compound  symmetry  case  method  remark  result
hexagonal aluminium diboride  #191  (10-10) top surface, current along [-12-10], single crystal with fully diffuse surfaces  r²SCAN + a Boltzmann size-effect model  not checked against measurements; its bulk resistivity comes from a calculation that missed its lab check  ρ(295 K) of a square wire, w = h = 5 nm 30.8 μΩ cm; ρ(295 K) of a square wire, w = h = 10 nm 17.5 μΩ cm; ρ(295 K) of a square wire, w = h = 20 nm 10.7 μΩ cm
tetragonal Pt2CuIn  #123  averaged over orientations, single crystal with fully diffuse surfaces  RPBE + a Boltzmann size-effect model  not checked against measurements; its bulk resistivity comes from a calculation that missed its lab check  ρ(295 K) of a square wire, w = h = 5 nm 43.1 μΩ cm; ρ(295 K) of a square wire, w = h = 10 nm 26.3 μΩ cm; ρ(295 K) of a square wire, w = h = 20 nm 17.7 μΩ cm; ρ(295 K) of a square wire, w = h = 50 nm 12.6 μΩ cm
δ-Ni3Sb  -  (010) top surface, current along [100], single crystal with fully diffuse surfaces, with the a axis shorter than b  r²SCAN + a Boltzmann size-effect model  not checked against measurements; its bulk resistivity comes from a calculation that missed its lab check  ρ(295 K) of a square wire, w = h = 5 nm 20.3 μΩ cm; ρ(295 K) of a square wire, w = h = 10 nm 14.4 μΩ cm; ρ(295 K) of a square wire, w = h = 20 nm 11.5 μΩ cm
NiAs-type IrSn  P63/mmc  (10-10) top surface, current along [-12-10], single crystal with fully diffuse surfaces  r²SCAN + a Boltzmann size-effect model  not checked against measurements; its bulk resistivity comes from a calculation that missed its lab check  ρ(295 K) of a square wire, w = h = 5 nm 29.5 μΩ cm; ρ(295 K) of a square wire, w = h = 10 nm 18.5 μΩ cm; ρ(295 K) of a square wire, w = h = 20 nm 13.0 μΩ cm
tetragonal dizirconium silicide  #140  averaged over orientations, single crystal with fully diffuse surfaces  r²SCAN with spin–orbit coupling + a Boltzmann size-effect model  not checked against measurements; its bulk resistivity comes from a calculation that missed its lab check  ρ(295 K) of a square wire, w = h = 5 nm 72.8 μΩ cm; ρ(295 K) of a square wire, w = h = 10 nm 48.6 μΩ cm; ρ(295 K) of a square wire, w = h = 20 nm 36.3 μΩ cm; ρ(295 K) of a square wire, w = h = 50 nm 29.2 μΩ cm
PdBi  P63/mmc  averaged over orientations, single crystal with fully diffuse surfaces  r²SCAN with spin–orbit coupling + a Boltzmann size-effect model  not checked against measurements; its bulk resistivity comes from a calculation that missed its lab check  ρ(295 K) of a square wire, w = h = 5 nm 39.6 μΩ cm; ρ(295 K) of a square wire, w = h = 10 nm 26.9 μΩ cm; ρ(295 K) of a square wire, w = h = 20 nm 20.4 μΩ cm; ρ(295 K) of a square wire, w = h = 50 nm 16.7 μΩ cm
tetragonal Pd5ZnP  #123  averaged over orientations, single crystal with fully diffuse surfaces  r²SCAN + a Boltzmann size-effect model  not checked against measurements; its bulk resistivity comes from a calculation that missed its lab check  ρ(295 K) of a square wire, w = h = 5 nm 44.4 μΩ cm; ρ(295 K) of a square wire, w = h = 10 nm 28.1 μΩ cm; ρ(295 K) of a square wire, w = h = 20 nm 19.8 μΩ cm; ρ(295 K) of a square wire, w = h = 50 nm 15.0 μΩ cm
Heusler LuCu2In  Fm-3m  (110) top surface, current in that plane and perpendicular to [1-10], single crystal with fully diffuse surfaces  r²SCAN + a Boltzmann size-effect model  not checked against measurements; its bulk resistivity comes from a calculation that missed its lab check  ρ(295 K) of a square wire, w = h = 5 nm 32.4 μΩ cm; ρ(295 K) of a square wire, w = h = 10 nm 23.3 μΩ cm; ρ(295 K) of a square wire, w = h = 20 nm 18.6 μΩ cm
tetragonal Nb3Be2  #127  (111) top surface, current along [10-1], single crystal with fully diffuse surfaces  r²SCAN + a Boltzmann size-effect model  not checked against measurements; its bulk resistivity comes from a calculation that missed its lab check  ρ(295 K) of a square wire, w = h = 5 nm 66.1 μΩ cm; ρ(295 K) of a square wire, w = h = 10 nm 54.6 μΩ cm; ρ(295 K) of a square wire, w = h = 20 nm 49.1 μΩ cm
B2 IrAl  #221  averaged over orientations, single crystal with fully diffuse surfaces  PBEsol + a Boltzmann size-effect model  not checked against measurements; its bulk resistivity comes from a calculation that missed its lab check  ρ(295 K) of a square wire, w = h = 5 nm 50.8 μΩ cm; ρ(295 K) of a square wire, w = h = 10 nm 28.7 μΩ cm; ρ(295 K) of a square wire, w = h = 20 nm 17.1 μΩ cm; ρ(295 K) of a square wire, w = h = 50 nm 9.37 μΩ cm
hexagonal CaPd5  #191  averaged over orientations, single crystal with fully diffuse surfaces  r²SCAN with spin–orbit coupling + a Boltzmann size-effect model  not checked against measurements; its bulk resistivity comes from a calculation that missed its lab check  ρ(295 K) of a square wire, w = h = 5 nm 43.8 μΩ cm; ρ(295 K) of a square wire, w = h = 10 nm 32.5 μΩ cm; ρ(295 K) of a square wire, w = h = 20 nm 26.9 μΩ cm; ρ(295 K) of a square wire, w = h = 50 nm 23.6 μΩ cm
tetragonal Pd2Be  #139  (100) top surface, current in that plane and perpendicular to [010], single crystal with fully diffuse surfaces  r²SCAN + a Boltzmann size-effect model  not checked against measurements; its bulk resistivity comes from a calculation that missed its lab check  ρ(295 K) of a square wire, w = h = 5 nm 28.5 μΩ cm; ρ(295 K) of a square wire, w = h = 10 nm 16.4 μΩ cm; ρ(295 K) of a square wire, w = h = 20 nm 10.4 μΩ cm
cubic Li2AgAl  #216  (111) top surface, current along [10-1], single crystal with fully diffuse surfaces  r²SCAN + a Boltzmann size-effect model  not checked against measurements; its bulk resistivity comes from a calculation that missed its lab check  ρ(295 K) of a square wire, w = h = 5 nm 25.2 μΩ cm; ρ(295 K) of a square wire, w = h = 10 nm 15.7 μΩ cm; ρ(295 K) of a square wire, w = h = 20 nm 11.0 μΩ cm
orthorhombic ZrAu3  #59  (001) top surface, current in that plane and perpendicular to [100], single crystal with fully diffuse surfaces, with the a axis shorter than b  r²SCAN + a Boltzmann size-effect model  not checked against measurements; its bulk resistivity comes from a calculation that missed its lab check  ρ(295 K) of a square wire, w = h = 5 nm 36.5 μΩ cm; ρ(295 K) of a square wire, w = h = 10 nm 28.0 μΩ cm; ρ(295 K) of a square wire, w = h = 20 nm 23.8 μΩ cm
SrPd5  P6/mmm  (10-11) top surface, current along [-12-10], single crystal with fully diffuse surfaces  r²SCAN + a Boltzmann size-effect model  not checked against measurements; its bulk resistivity comes from a calculation that missed its lab check  ρ(295 K) of a square wire, w = h = 5 nm 46.3 μΩ cm; ρ(295 K) of a square wire, w = h = 10 nm 34.4 μΩ cm; ρ(295 K) of a square wire, w = h = 20 nm 28.1 μΩ cm
hexagonal niobium(II) sulfide  #187  averaged over orientations, single crystal with fully diffuse surfaces  r²SCAN + a Boltzmann size-effect model  not checked against measurements; its bulk resistivity comes from a calculation that missed its lab check  ρ(295 K) of a square wire, w = h = 5 nm 36.6 μΩ cm; ρ(295 K) of a square wire, w = h = 10 nm 27.8 μΩ cm; ρ(295 K) of a square wire, w = h = 20 nm 23.6 μΩ cm; ρ(295 K) of a square wire, w = h = 50 nm 21.2 μΩ cm
gamma-TiCu  -  (001) top surface, current along [100], single crystal with fully diffuse surfaces  r²SCAN + a Boltzmann size-effect model  not checked against measurements; its bulk resistivity comes from a calculation that missed its lab check  ρ(295 K) of a square wire, w = h = 5 nm 34.1 μΩ cm; ρ(295 K) of a square wire, w = h = 10 nm 24.8 μΩ cm; ρ(295 K) of a square wire, w = h = 20 nm 20.2 μΩ cm
D022 Al3Nb  I4/mmm  (111) top surface, current in that plane and perpendicular to [1-10], single crystal with fully diffuse surfaces, D022 structure  r²SCAN + a Boltzmann size-effect model  not checked against measurements; its bulk resistivity comes from a calculation that missed its lab check  ρ(295 K) of a square wire, w = h = 5 nm 135 μΩ cm; ρ(295 K) of a square wire, w = h = 10 nm 83.4 μΩ cm; ρ(295 K) of a square wire, w = h = 20 nm 55.0 μΩ cm
6R-CaSi2  R-3m  (0001) top surface, current in that plane and perpendicular to [11-20], single crystal with fully diffuse surfaces  r²SCAN + a Boltzmann size-effect model  not checked against measurements; its bulk resistivity comes from a calculation that missed its lab check  ρ(295 K) of a square wire, w = h = 5 nm 84.9 μΩ cm; ρ(295 K) of a square wire, w = h = 10 nm 56.4 μΩ cm; ρ(295 K) of a square wire, w = h = 20 nm 41.6 μΩ cm
MgAl2  I41/amd  averaged over orientations, single crystal with fully diffuse surfaces  r²SCAN + a Boltzmann size-effect model  not checked against measurements; its bulk resistivity comes from a calculation that missed its lab check  ρ(295 K) of a square wire, w = h = 5 nm 20.8 μΩ cm; ρ(295 K) of a square wire, w = h = 10 nm 13.2 μΩ cm; ρ(295 K) of a square wire, w = h = 20 nm 9.35 μΩ cm; ρ(295 K) of a square wire, w = h = 50 nm 7.06 μΩ cm
CrB-type tantalum monoboride  -  averaged over orientations, single crystal with fully diffuse surfaces  PBEsol + a Boltzmann size-effect model  not checked against measurements; its bulk resistivity comes from a calculation that missed its lab check  ρ(295 K) of a square wire, w = h = 5 nm 37.4 μΩ cm; ρ(295 K) of a square wire, w = h = 10 nm 23.1 μΩ cm; ρ(295 K) of a square wire, w = h = 20 nm 15.7 μΩ cm; ρ(295 K) of a square wire, w = h = 50 nm 11.3 μΩ cm
Ti2PbC  P63/mmc  (10-11) top surface, current in that plane and perpendicular to [-12-10], single crystal with fully diffuse surfaces  r²SCAN + a Boltzmann size-effect model  not checked against measurements; its bulk resistivity comes from a calculation that missed its lab check  ρ(295 K) of a square wire, w = h = 5 nm 120 μΩ cm; ρ(295 K) of a square wire, w = h = 10 nm 87.9 μΩ cm; ρ(295 K) of a square wire, w = h = 20 nm 71.3 μΩ cm
hafnium lead carbide MAX phase  -  (11-20) top surface, current along [1-100], single crystal with fully diffuse surfaces  r²SCAN + a Boltzmann size-effect model  not checked against measurements; its bulk resistivity comes from a calculation that missed its lab check  ρ(295 K) of a square wire, w = h = 5 nm 26.0 μΩ cm; ρ(295 K) of a square wire, w = h = 10 nm 19.3 μΩ cm; ρ(295 K) of a square wire, w = h = 20 nm 15.8 μΩ cm
tetragonal LaPd2Si2  #139  (001) top surface, current in that plane and perpendicular to [100], single crystal with fully diffuse surfaces  r²SCAN + a Boltzmann size-effect model  not checked against measurements; its bulk resistivity comes from a calculation that missed its lab check  ρ(295 K) of a square wire, w = h = 5 nm 59.4 μΩ cm; ρ(295 K) of a square wire, w = h = 10 nm 42.1 μΩ cm; ρ(295 K) of a square wire, w = h = 20 nm 33.3 μΩ cm